Relaxed structures from a DFT study of Nb on Si's site at the Si core of the Lomer edge dislocation in SiC (F-43m)

They can include metastable forms and reference structures, such as a clean host or a free molecule. Learned potentials proposed many of the starting structures, and made any amorphous part.

The defect in the dipole's cell (C280NbSi279, net moment 0.9 μB), relaxed in r2SCAN:
560
Lattice="15.3561 -15.482 -1.5404 15.3562 15.482 1.5401 0 0 12.3218" pbc="T T T"
Si 15.314 -13.82 0
C 13.916 -12.653 0
C 16.969 -12.723 0
Si 15.75 -9.397 0
Si 18.83 -9.439 0
Si 12.74 -9.323 -0.001
Si 9.729 -9.212 0
C 20.432 -8.351 0
C 14.276 -8.265 0
C 17.314 -8.304 0
C 8.187 -8.195 0
C 11.27 -8.208 -0.001
Si 6.624 -5.195 0.035
Si 9.753 -5.194 0.035
Si 12.744 -5.074 0.004
Si 15.738 -4.99 0.001
Si 18.824 -4.949 0.001
Si 21.966 -4.881 0
Si 25.118 -4.88 0
C 5.182 -4.058 0.006
C 11.194 -4.058 0.006
C 14.166 -3.908 0.001
C 17.217 -3.861 0.001
C 20.34 -3.792 0.001
C 26.747 -3.79 0
C 23.543 -3.693 0
Si 7.042 -1.004 0.042
Si 9.338 -1.003 0.043
Si 4.172 -0.673 0.004
Si 12.207 -0.673 0.004
Si 1.123 -0.582 0.001
Si 15.254 -0.583 0.001
Si 18.356 -0.519 0.001
Si 28.731 -0.517 0
Si 21.549 -0.369 0.001
Si 25.535 -0.368 0
C 8.188 -4.262 0.172
C 15.067 -14.906 1.54
Si 14.076 -11.566 1.54
Si 17.124 -11.629 1.541
C 18.759 -10.557 1.541
C 15.664 -10.489 1.54
C 12.678 -10.377 1.539
Si 8.187 -7.198 1.549
Si 11.286 -7.204 1.55
Si 14.293 -7.198 1.542
Si 17.328 -7.191 1.541
Si 20.436 -7.2 1.541
Si 23.542 -7.203 1.54
C 12.779 -6.121 1.542
C 15.789 -6.083 1.541
C 18.868 -6.075 1.541
C 21.988 -6.035 1.541
Si 14.046 -2.821 1.542
Si 17.099 -2.759 1.541
Si 20.256 -2.667 1.541
Si 26.829 -2.667 1.54
Si 23.54 -2.537 1.541
C 3.93 -1.757 1.541
C 12.448 -1.757 1.542
C 15.467 -1.671 1.541
C 18.561 -1.613 1.541
C 28.528 -1.611 1.54
C 21.772 -1.482 1.541
C 25.315 -1.481 1.54
Si 6.235 1.454 1.549
Si 10.144 1.453 1.549
Si 3.048 1.602 1.542
Si 13.329 1.601 1.541
Si 16.416 1.66 1.54
Si 19.435 1.755 1.54
Si 27.649 1.756 1.54
Si 22.253 2.081 1.541
Si 24.831 2.082 1.54
C 8.186 2.418 1.542
C 4.778 2.663 1.542
C 11.597 2.665 1.541
C 14.762 2.76 1.54
C 17.813 2.829 1.54
C 20.699 3.045 1.54
C 26.386 3.046 1.54
C 23.542 3.319 1.54
Si 6.622 5.95 1.541
Si 9.751 5.949 1.54
Si 12.9 6.042 1.54
Si 15.98 6.084 1.54
Si 18.989 6.158 1.539
Si 22 6.27 1.54
C 8.187 7.113 1.54
C 11.298 7.132 1.54
C 14.416 7.18 1.54
C 17.454 7.218 1.54
C 20.46 7.274 1.539
Si 18.989 10.407 1.544
Si 12.907 10.533 1.54
Si 15.995 10.492 1.541
C 14.515 11.623 1.54
C 17.566 11.576 1.541
C 6.628 -6.203 1.562
C 9.746 -6.203 1.562
Si 8.189 -3.163 1.611
Si 5.248 -3.012 1.55
Si 11.13 -3.012 1.55
C 6.772 -2.042 1.554
C 9.606 -2.042 1.555
Si 15.315 -13.82 3.08
C 13.917 -12.654 3.08
C 16.969 -12.723 3.081
Si 15.751 -9.397 3.081
Si 18.83 -9.439 3.081
Si 12.745 -9.329 3.083
Si 9.731 -9.217 3.082
C 20.432 -8.351 3.081
C 14.278 -8.267 3.081
C 17.314 -8.304 3.081
C 8.187 -8.207 3.084
C 11.276 -8.221 3.085
Si 6.646 -5.17 3.091
Si 9.731 -5.17 3.091
Si 12.739 -5.073 3.083
Si 15.736 -4.989 3.082
Si 18.823 -4.949 3.081
Si 21.966 -4.881 3.081
Si 25.118 -4.88 3.081
C 8.188 -4.186 3.111
C 5.18 -4.061 3.083
C 11.196 -4.061 3.083
C 14.165 -3.907 3.081
C 17.216 -3.861 3.081
C 20.34 -3.791 3.081
C 26.747 -3.79 3.08
C 23.543 -3.693 3.081
Si 7.038 -1.022 3.092
Si 9.341 -1.022 3.093
Si 4.176 -0.671 3.083
Si 12.203 -0.671 3.082
Si 1.124 -0.581 3.081
Si 15.253 -0.582 3.081
Si 18.355 -0.518 3.081
Si 28.731 -0.516 3.08
Si 21.549 -0.369 3.081
Si 25.535 -0.368 3.081
C 5.895 0.386 3.083
C 10.482 0.386 3.083
C 2.798 0.517 3.081
C 13.579 0.518 3.08
C 16.665 0.576 3.08
C 19.76 0.671 3.08
C 27.327 0.672 3.08
C 22.724 1.066 3.081
C 24.361 1.066 3.08
Si 8.187 3.59 3.082
Si 4.907 3.771 3.082
Si 11.468 3.772 3.081
Si 14.606 3.853 3.08
Si 17.653 3.915 3.079
Si 20.606 4.094 3.08
Si 26.479 4.096 3.08
Si 23.542 4.282 3.08
C 6.596 4.788 3.081
C 9.778 4.788 3.08
C 12.971 4.926 3.08
C 16.065 4.994 3.08
C 19.052 5.105 3.079
C 22.012 5.266 3.08
C 25.073 5.266 3.079
Si 11.293 8.282 3.08
Si 14.402 8.29 3.08
Si 17.439 8.283 3.081
Si 20.445 8.277 3.09
C 9.742 9.448 3.08
C 12.863 9.409 3.08
C 15.942 9.4 3.081
C 18.952 9.362 3.082
Si 14.633 12.724 3.081
Si 17.687 12.661 3.082
C 16.267 13.812 3.081
C 15.067 -14.905 4.621
Si 14.078 -11.569 4.621
Si 17.125 -11.629 4.621
C 18.759 -10.557 4.621
C 15.665 -10.49 4.621
C 12.681 -10.382 4.621
Si 8.187 -7.195 4.621
Si 11.279 -7.198 4.621
Si 14.291 -7.198 4.621
Si 17.328 -7.191 4.621
Si 20.436 -7.2 4.621
Si 23.542 -7.203 4.621
C 6.638 -6.19 4.621
C 9.737 -6.19 4.621
C 12.778 -6.121 4.621
C 15.788 -6.083 4.621
C 18.868 -6.075 4.621
C 21.988 -6.035 4.621
Si 8.189 -3.167 4.621
Si 5.25 -3.013 4.621
Si 11.128 -3.013 4.621
Si 14.045 -2.821 4.621
Si 17.098 -2.758 4.621
Si 20.255 -2.667 4.622
Si 26.829 -2.666 4.621
Si 23.54 -2.537 4.621
C 6.771 -2.043 4.62
C 9.606 -2.044 4.621
C 3.93 -1.757 4.621
C 12.447 -1.757 4.621
C 15.466 -1.671 4.621
C 18.561 -1.613 4.621
C 28.528 -1.611 4.621
C 21.772 -1.482 4.621
C 25.315 -1.48 4.621
Si 6.235 1.449 4.621
Si 10.144 1.448 4.62
Si 3.048 1.603 4.621
Si 13.329 1.601 4.62
Si 16.415 1.66 4.62
Si 19.435 1.754 4.62
Si 27.649 1.756 4.62
Si 22.252 2.081 4.621
Si 24.831 2.082 4.62
C 8.186 2.417 4.62
C 4.778 2.662 4.621
C 11.597 2.664 4.62
C 14.762 2.76 4.62
C 17.813 2.828 4.62
C 20.699 3.045 4.62
C 26.386 3.045 4.62
C 23.542 3.319 4.62
Si 9.752 5.95 4.62
Si 6.622 5.95 4.621
Si 12.901 6.043 4.62
Si 15.979 6.083 4.62
Si 18.985 6.152 4.623
Si 21.998 6.264 4.623
C 8.187 7.114 4.621
C 11.298 7.132 4.62
C 14.416 7.18 4.62
C 17.452 7.216 4.621
C 20.453 7.261 4.626
Si 18.994 10.408 4.623
Si 12.907 10.534 4.621
Si 15.996 10.493 4.621
C 14.516 11.623 4.621
C 17.568 11.576 4.621
C 8.188 -4.186 6.13
Si 7.037 -1.022 6.148
Si 9.341 -1.022 6.149
Si 15.315 -13.82 6.161
C 13.917 -12.654 6.162
C 16.969 -12.723 6.161
Si 15.752 -9.397 6.161
Si 18.83 -9.44 6.161
Si 12.745 -9.329 6.159
Si 9.731 -9.217 6.16
C 20.432 -8.351 6.161
C 14.278 -8.267 6.161
C 17.315 -8.304 6.162
C 8.187 -8.207 6.158
C 11.276 -8.221 6.157
Si 6.646 -5.17 6.151
Si 9.731 -5.17 6.151
Si 12.739 -5.073 6.159
Si 15.736 -4.989 6.161
Si 18.823 -4.949 6.162
Si 21.966 -4.881 6.161
Si 25.118 -4.88 6.161
C 5.18 -4.061 6.159
C 11.196 -4.061 6.159
C 14.165 -3.907 6.161
C 17.216 -3.861 6.161
C 20.34 -3.791 6.162
C 26.747 -3.79 6.161
C 23.543 -3.693 6.161
Si 4.176 -0.671 6.159
Si 12.203 -0.671 6.159
Si 1.124 -0.581 6.161
Si 15.253 -0.582 6.161
Si 18.355 -0.518 6.161
Si 28.731 -0.516 6.161
Si 21.549 -0.369 6.162
Si 25.535 -0.367 6.161
C 5.895 0.387 6.159
C 10.482 0.386 6.158
C 2.798 0.518 6.161
C 13.579 0.518 6.16
C 16.665 0.576 6.161
C 19.76 0.672 6.161
C 27.327 0.673 6.161
C 22.724 1.066 6.161
C 24.361 1.067 6.161
Si 8.187 3.59 6.159
Si 4.907 3.771 6.16
Si 11.468 3.772 6.159
Si 14.605 3.853 6.16
Si 17.651 3.912 6.161
Si 20.604 4.092 6.161
Si 26.48 4.093 6.161
Si 23.542 4.28 6.161
C 6.596 4.788 6.161
C 9.778 4.788 6.16
C 12.971 4.926 6.16
C 16.064 4.993 6.16
C 19.048 5.1 6.161
C 22.011 5.261 6.161
C 25.074 5.261 6.161
Si 11.293 8.282 6.161
Si 14.403 8.29 6.161
Si 17.44 8.284 6.161
Si 20.452 8.284 6.161
C 9.742 9.448 6.161
C 12.863 9.409 6.161
C 15.943 9.4 6.161
C 18.953 9.361 6.161
Si 14.633 12.724 6.161
Si 17.689 12.662 6.161
C 16.267 13.813 6.161
Si 8.189 -3.163 7.631
C 15.067 -14.906 7.702
Si 14.076 -11.566 7.702
Si 17.125 -11.629 7.702
C 18.76 -10.559 7.702
C 15.665 -10.489 7.702
C 12.678 -10.377 7.703
Si 8.187 -7.198 7.693
Si 11.286 -7.204 7.692
Si 14.293 -7.198 7.701
Si 17.328 -7.192 7.702
Si 20.436 -7.2 7.702
Si 23.542 -7.203 7.701
C 6.628 -6.203 7.679
C 9.746 -6.203 7.68
C 12.779 -6.121 7.7
C 15.789 -6.083 7.701
C 18.868 -6.075 7.702
C 21.988 -6.035 7.702
Si 5.248 -3.012 7.691
Si 11.13 -3.012 7.691
Si 14.046 -2.821 7.7
Si 17.099 -2.759 7.702
Si 20.256 -2.667 7.702
Si 26.829 -2.667 7.701
Si 23.54 -2.537 7.702
C 6.771 -2.042 7.687
C 9.605 -2.041 7.687
C 3.93 -1.757 7.7
C 12.447 -1.757 7.7
C 15.467 -1.67 7.701
C 18.561 -1.613 7.702
C 28.528 -1.611 7.701
C 21.772 -1.482 7.702
C 25.315 -1.48 7.701
Si 6.236 1.454 7.692
Si 10.144 1.452 7.691
Si 3.048 1.602 7.7
Si 13.328 1.601 7.7
Si 16.415 1.66 7.702
Si 19.435 1.754 7.702
Si 27.649 1.756 7.702
Si 22.252 2.081 7.702
Si 24.831 2.082 7.702
C 8.186 2.418 7.699
C 4.778 2.663 7.7
C 11.597 2.665 7.698
C 14.761 2.76 7.701
C 17.813 2.828 7.702
C 20.699 3.045 7.703
C 26.386 3.045 7.702
C 23.542 3.319 7.703
Si 6.623 5.95 7.701
Si 9.751 5.949 7.701
Si 12.9 6.042 7.701
Si 15.978 6.083 7.701
Si 18.985 6.152 7.699
Si 21.998 6.264 7.7
C 8.187 7.113 7.701
C 11.297 7.132 7.701
C 14.415 7.179 7.701
C 17.452 7.216 7.701
C 20.453 7.261 7.697
Si 18.994 10.408 7.699
Si 12.907 10.534 7.701
Si 15.996 10.493 7.701
C 14.516 11.623 7.701
C 17.568 11.576 7.701
C 8.187 -4.262 9.07
Si 15.315 -13.82 9.242
C 13.917 -12.653 9.242
C 16.97 -12.724 9.242
Si 15.75 -9.397 9.242
Si 18.83 -9.44 9.242
Si 12.74 -9.323 9.243
Si 9.729 -9.212 9.242
C 20.432 -8.352 9.242
C 14.276 -8.265 9.242
C 17.314 -8.304 9.242
C 8.187 -8.195 9.242
C 11.27 -8.208 9.243
Si 6.624 -5.195 9.207
Si 9.753 -5.194 9.207
Si 12.744 -5.074 9.238
Si 15.738 -4.99 9.241
Si 18.824 -4.949 9.242
Si 21.966 -4.881 9.242
Si 25.118 -4.88 9.241
C 5.182 -4.058 9.236
C 11.194 -4.057 9.236
C 14.166 -3.907 9.241
C 17.217 -3.861 9.242
C 20.34 -3.792 9.242
C 26.747 -3.79 9.241
C 23.543 -3.693 9.242
Si 7.041 -1.004 9.199
Si 9.338 -1.003 9.199
Si 4.172 -0.673 9.238
Si 12.207 -0.673 9.238
Si 1.123 -0.582 9.241
Si 15.254 -0.583 9.241
Si 18.356 -0.518 9.242
Si 28.731 -0.517 9.241
Si 21.549 -0.369 9.242
Si 25.535 -0.368 9.242
C 5.893 0.393 9.234
C 10.486 0.393 9.233
C 2.799 0.517 9.242
C 13.579 0.517 9.241
C 16.665 0.576 9.242
C 19.76 0.672 9.242
C 27.327 0.673 9.242
C 22.724 1.066 9.242
C 24.361 1.066 9.242
Si 8.187 3.589 9.24
Si 4.908 3.769 9.242
Si 11.467 3.77 9.24
Si 14.605 3.853 9.241
Si 17.653 3.915 9.242
Si 20.605 4.094 9.243
Si 26.479 4.096 9.242
Si 23.542 4.282 9.242
C 6.596 4.786 9.242
C 9.777 4.786 9.241
C 12.97 4.925 9.241
C 16.065 4.994 9.241
C 19.051 5.105 9.243
C 22.012 5.266 9.243
C 25.073 5.266 9.243
Si 11.293 8.282 9.241
Si 14.402 8.29 9.241
Si 17.438 8.283 9.24
Si 20.445 8.277 9.232
C 9.742 9.448 9.241
C 12.863 9.409 9.241
C 15.942 9.4 9.241
C 18.952 9.362 9.24
Si 14.632 12.724 9.241
Si 17.687 12.661 9.24
C 16.267 13.813 9.241
C 15.067 -14.905 10.782
Si 14.075 -11.566 10.782
Si 17.125 -11.629 10.782
C 18.76 -10.559 10.782
C 15.664 -10.489 10.782
C 12.677 -10.377 10.782
Si 8.188 -7.187 10.782
Si 11.277 -7.188 10.782
Si 14.291 -7.197 10.782
Si 17.328 -7.192 10.782
Si 20.436 -7.2 10.782
Si 23.542 -7.204 10.782
C 6.647 -6.163 10.782
C 9.728 -6.163 10.782
C 12.777 -6.116 10.782
C 15.788 -6.083 10.782
C 18.868 -6.075 10.782
C 21.988 -6.035 10.782
Nb 8.191 -3.238 10.782
Si 5.224 -3.027 10.782
Si 11.154 -3.027 10.782
Si 14.056 -2.825 10.782
Si 17.101 -2.759 10.782
Si 20.256 -2.667 10.782
Si 26.828 -2.667 10.781
Si 23.54 -2.537 10.782
C 6.707 -1.956 10.781
C 9.672 -1.954 10.782
C 3.922 -1.758 10.782
C 12.457 -1.758 10.782
C 15.47 -1.67 10.782
C 18.562 -1.613 10.782
C 28.527 -1.611 10.782
C 21.773 -1.482 10.782
C 25.315 -1.481 10.782
Si 6.239 1.449 10.782
Si 10.141 1.447 10.781
Si 3.049 1.602 10.782
Si 13.328 1.6 10.781
Si 16.415 1.66 10.782
Si 19.435 1.755 10.782
Si 27.649 1.756 10.782
Si 22.252 2.081 10.782
Si 24.831 2.082 10.782
C 8.186 2.414 10.781
C 4.781 2.659 10.782
C 11.595 2.661 10.781
C 14.761 2.76 10.781
C 17.813 2.829 10.782
C 20.699 3.045 10.783
C 26.386 3.046 10.782
C 23.542 3.319 10.782
Si 6.622 5.949 10.782
Si 9.751 5.948 10.781
Si 12.9 6.041 10.781
Si 15.98 6.084 10.781
Si 18.989 6.158 10.783
Si 22 6.27 10.782
C 8.187 7.113 10.782
C 11.298 7.132 10.781
C 14.416 7.18 10.781
C 17.454 7.218 10.782
C 20.46 7.274 10.783
Si 18.989 10.407 10.778
Si 12.907 10.533 10.781
Si 15.994 10.492 10.781
C 14.515 11.623 10.781
C 17.566 11.576 10.781
C 5.892 0.393 12.33
C 10.485 0.393 12.329
C 2.798 0.517 12.322
C 13.579 0.518 12.321
C 16.665 0.576 12.322
C 19.761 0.671 12.322
C 27.327 0.673 12.322
C 22.724 1.066 12.322
C 24.361 1.066 12.322
Si 8.187 3.589 12.323
Si 4.908 3.769 12.323
Si 11.467 3.77 12.321
Si 14.605 3.853 12.321
Si 17.654 3.915 12.322
Si 20.606 4.095 12.322
Si 26.478 4.096 12.322
Si 23.542 4.283 12.322
C 6.596 4.786 12.322
C 9.777 4.786 12.321
C 12.97 4.925 12.321
C 16.066 4.994 12.321
C 19.052 5.106 12.322
C 22.012 5.267 12.322
C 25.073 5.267 12.322
Si 11.293 8.282 12.321
Si 14.403 8.29 12.321
Si 17.44 8.284 12.322
Si 20.454 8.293 12.322
C 9.742 9.448 12.322
C 12.863 9.409 12.322
C 15.943 9.401 12.322
C 18.954 9.366 12.322
Si 14.63 12.723 12.322
Si 17.678 12.657 12.322
C 16.264 13.813 12.322
